Simulation summary

r²SCAN run on SnGeSi2O8 (Cmm2) finished: formation energy = -2.31 eV per atom